Simulation summary

## Si: silicon with 2 B added and 3 Si removed, in charge state −2, structure 3c2d42
r²SCAN results
energy from the start: 0.00 eV